DFT results

- zinc-blende GaAs (F-43m), V_As-C_As, net spin 0 μB at charge +2 and 1 μB at charge +1: DD-r²SCAN (remark: one charge is never the lowest (negative U)) mass-weighted displacement ΔQ between the charge states (+2/+1) 5.43 amu^½ Å, largest displacement of an atom between the charge states (+2/+1) 0.55 Å
- beta-Ga2O3, V_Ga-Mg_Ga, on the Ga site with 4 O neighbours at a mean 1.84 Å and the Ga site with 4 O neighbours at a mean 1.84 Å, net spin 2 μB at charge +2 and 1 μB at charge +1: HSE (remark: the same atoms are lower as another defect) mass-weighted displacement ΔQ between the charge states (+2/+1) 2.53 amu^½ Å, largest displacement of an atom between the charge states (+2/+1) 0.13 Å